Calculated properties

[r²SCAN] Ba2SrO3 in Immm: electronic permittivity = 3.79, ionic permittivity = 36.1, refractive index = 1.95, birefringence = 0.012, reflectance below the gap = 0.103, electronic polarisability = 13.7 Å³ per formula unit
[r²SCAN] Co4SnS8 in F-43m: electronic permittivity = 13.4, ionic permittivity = 0.72, refractive index = 3.65, birefringence = 0.000, reflectance below the gap = 0.325, electronic polarisability = 44.4 Å³ per formula unit
[r2SCAN+U and PBEsol+U] BaCo2Sn2O7 in C2/m: electronic permittivity = 5.14, ionic permittivity = 12.1, refractive index = 2.27, birefringence = 0.051, reflectance below the gap = 0.151, electronic polarisability = 20.7 Å³ per formula unit
[r²SCAN] CaNbO4 in P-1: electronic permittivity = 3.76, ionic permittivity = 6.95, refractive index = 1.94, birefringence = 0.237, reflectance below the gap = 0.102, electronic polarisability = 9.69 Å³ per formula unit
[r²SCAN] Cs2TiF6 (cesium hexafluorotitanate(IV)) in P-3m1: electronic permittivity = 2.36, ionic permittivity = 4.73, refractive index = 1.54, birefringence = 0.029, reflectance below the gap = 0.045, electronic polarisability = 12.4 Å³ per formula unit
[HSE06] CuAl2O4 (copper(II) aluminate) in I4_1/amd: electronic permittivity = 3.57, refractive index = 1.89, birefringence = 0.014, reflectance below the gap = 0.095, electronic polarisability = 7.19 Å³ per formula unit
[r²SCAN] CuAl5S8 thiospinel: electronic permittivity = 6.12, ionic permittivity = 4.50, refractive index = 2.47, birefringence = 0.000, reflectance below the gap = 0.180, electronic polarisability = 37.1 Å³ per formula unit
[HSE06] KNa2BN2 in I4/mmm: electronic permittivity = 2.96, refractive index = 1.72, birefringence = 0.137, reflectance below the gap = 0.070, electronic polarisability = 8.56 Å³ per formula unit
[HSE06] NaHoSe2 in R-3m: electronic permittivity = 5.35, refractive index = 2.31, birefringence = 0.271, reflectance below the gap = 0.157, electronic polarisability = 14.0 Å³ per formula unit
[HSE06] angelellite (Fe4O3(AsO4)2): electronic permittivity = 4.46, refractive index = 2.11, birefringence = 0.162, reflectance below the gap = 0.128, electronic polarisability = 24.4 Å³ per formula unit; vs measured: refractive index = 2.2 (angelellite, at 589 nm)
[r2SCAN+U and HSE06] FeAlW2O8 in P-1: electronic permittivity = 7.99, ionic permittivity = 14.8, refractive index = 2.83, birefringence = 0.715, reflectance below the gap = 0.228, electronic polarisability = 20.9 Å³ per formula unit
[HSE06] BaCrTeO6 in C2: electronic permittivity = 3.71, refractive index = 1.93, birefringence = 0.283, reflectance below the gap = 0.100, electronic polarisability = 15.1 Å³ per formula unit
[HSE06] Dy2O2Te (dysprosium oxide telluride) in I4/mmm: electronic permittivity = 6.18, refractive index = 2.49, birefringence = 0.308, reflectance below the gap = 0.182, electronic polarisability = 14.4 Å³ per formula unit
[r2SCAN and HSE06] CuVF6 in P-1: electronic permittivity = 2.62, ionic permittivity = 4.66, refractive index = 1.62, birefringence = 0.052, reflectance below the gap = 0.056, electronic polarisability = 8.11 Å³ per formula unit
[HSE06] C6H15NO8 in P2_1: electronic permittivity = 2.34, refractive index = 1.53, birefringence = 0.074, reflectance below the gap = 0.044, electronic polarisability = 17.5 Å³ per formula unit
[HSE06] Na4CoO4 in P-1: electronic permittivity = 3.04, refractive index = 1.74, birefringence = 0.033, reflectance below the gap = 0.073, electronic polarisability = 11.7 Å³ per formula unit
[r²SCAN] CrB2O6 in Ibam (remark: has imaginary modes): electronic permittivity = 4.29, ionic permittivity = 10.7, refractive index = 2.07, birefringence = 0.466, reflectance below the gap = 0.122, electronic polarisability = 11.9 Å³ per formula unit
[r2SCAN and r2SCAN+rVV10] CsDyZnTe3 in Cmcm: electronic permittivity = 6.13, ionic permittivity = 5.39, refractive index = 2.48, birefringence = 0.417, reflectance below the gap = 0.180, electronic polarisability = 32.0 Å³ per formula unit
[r²SCAN] Ag6Mo2O7ClF3 in P3m1: electronic permittivity = 4.57, ionic permittivity = 6.50, refractive index = 2.14, birefringence = 0.048, reflectance below the gap = 0.131, electronic polarisability = 36.8 Å³ per formula unit
[HSE06] alpha-vanadia: electronic permittivity = 4.73, refractive index = 2.18, birefringence = 0.411, reflectance below the gap = 0.137, electronic polarisability = 11.4 Å³ per formula unit; vs measured: electronic permittivity = 4, refractive index = 2.42
[r2SCAN+U and HSE06] La2CuFeO6 in R-3: electronic permittivity = 8.19, ionic permittivity = 24.1, refractive index = 2.86, birefringence = 0.079, reflectance below the gap = 0.232, electronic polarisability = 19.9 Å³ per formula unit
[r²SCAN] BaGaAlO4 in C2: electronic permittivity = 3.03, ionic permittivity = 8.31, refractive index = 1.74, birefringence = 0.032, reflectance below the gap = 0.073, electronic polarisability = 10.4 Å³ per formula unit
[r²SCAN] SiO2 (silicon(IV) oxide) in Imma (remark: has imaginary modes): electronic permittivity = 1.82, refractive index = 1.35, birefringence = 0.021, reflectance below the gap = 0.022, electronic polarisability = 3.06 Å³ per formula unit, highest polar longitudinal frequency = 1295 cm-1; vs measured: SiO2 (amorphous): electronic permittivity = 2.13; SiO2 (quartz, P3121): refractive index = 1.553 (at 589.3 nm, 293 K), size of the birefringence = 0.0091 (single crystal, at 589 nm, positive uniaxial)
[HSE06] orthorhombic YFeO3 in Pnma: electronic permittivity = 4.96, refractive index = 2.23, birefringence = 0.051, reflectance below the gap = 0.144, electronic polarisability = 7.67 Å³ per formula unit; vs measured: size of the birefringence = 0.034 (single crystal, n_a - n_b, light along c, wavelengths 1100-1800 nm; later compensator data somewhat smaller, polarization rotation spectrum)
[r2SCAN and r2SCAN+rVV10] InSbSe in Cm: electronic permittivity = 12.0, ionic permittivity = 5.91, refractive index = 3.47, birefringence = 0.508, reflectance below the gap = 0.305, electronic polarisability = 16.6 Å³ per formula unit
[HSE06] LiH2PO3 (lithium dihydrogen phosphite) in Pna2_1: electronic permittivity = 2.29, refractive index = 1.51, birefringence = 0.019, reflectance below the gap = 0.042, electronic polarisability = 5.14 Å³ per formula unit; vs measured: LiH2PO3 (phase not stated): refractive index = 1.548 (single crystal, at 435 nm, least principal value)
[HSE06] Mg4CdS5 in I-4m2: electronic permittivity = 3.99, refractive index = 2.00, birefringence = 0.005, reflectance below the gap = 0.111, electronic polarisability = 27.7 Å³ per formula unit
[HSE06] Na3Fe5O9 in C2/c: electronic permittivity = 3.92, refractive index = 1.98, birefringence = 0.156, reflectance below the gap = 0.108, electronic polarisability = 25.3 Å³ per formula unit
[HSE06] Ba4RhO6 in R-3c: electronic permittivity = 4.55, refractive index = 2.13, birefringence = 0.053, reflectance below the gap = 0.131, electronic polarisability = 24.7 Å³ per formula unit
[HSE06] Ce2NCl3 in Ibam: electronic permittivity = 3.99, refractive index = 2.00, birefringence = 0.101, reflectance below the gap = 0.111, electronic polarisability = 17.2 Å³ per formula unit
[r²SCAN] LaAg2BiS4 in P2/m (remark: has imaginary modes): electronic permittivity = 10.4, refractive index = 3.22, birefringence = 0.368, reflectance below the gap = 0.277, electronic polarisability = 33.1 Å³ per formula unit, highest polar longitudinal frequency = 260 cm-1
[r²SCAN] α-Ga4GeO8: electronic permittivity = 3.62, ionic permittivity = 6.45, refractive index = 1.90, birefringence = 0.073, reflectance below the gap = 0.097, electronic polarisability = 15.7 Å³ per formula unit